At the RPBE//rev-vdW-DF2 level, HCN adsorbed on Ni/Si-terminated NiSi(111) (remark: the same calculation in rev-vdW-DF2 missed its lab check on binding energies) shows a harmonic-oscillator adsorption free energy at 10 Pa, 200 °C of -0.03 eV, a harmonic-oscillator adsorption free energy at 10 Pa, 300 °C of 0.24 eV and a harmonic-oscillator adsorption free energy at 10 Pa, 400 °C of 0.51 eV.
At the optB88-vdW//rev-vdW-DF2 level, atomic I adsorbed on Si-terminated tetragonal WSi2(112) (remark: the same calculation in rev-vdW-DF2 missed its lab check on binding energies) shows a harmonic-oscillator adsorption free energy at 10 Pa, 200 °C of -1.77 eV, a harmonic-oscillator adsorption free energy at 10 Pa, 300 °C of -1.56 eV and a harmonic-oscillator adsorption free energy at 10 Pa, 400 °C of -1.36 eV.
According to rev-vdW-DF2, adsorbed SiO on the Si-terminated (011) facet of IrSi (axes chosen so that b < a < c) (remark: this method missed its lab check on binding energies) has a harmonic-oscillator adsorption free energy at 10 Pa, 200 °C of -1.96 eV, a harmonic-oscillator adsorption free energy at 10 Pa, 300 °C of -1.70 eV and a harmonic-oscillator adsorption free energy at 10 Pa, 400 °C of -1.45 eV.
According to r2SCAN+rVV10//rev-vdW-DF2, CH₃NC(CH₃)NCH₂* on mixed Ru/Si-terminated RuSi(110) (CsCl structure) (remark: the same calculation in rev-vdW-DF2 missed its lab check on binding energies) has a harmonic-oscillator adsorption free energy at 10 Pa, 200 °C of -0.92 eV, a harmonic-oscillator adsorption free energy at 10 Pa, 300 °C of -0.61 eV and a harmonic-oscillator adsorption free energy at 10 Pa, 400 °C of -0.31 eV.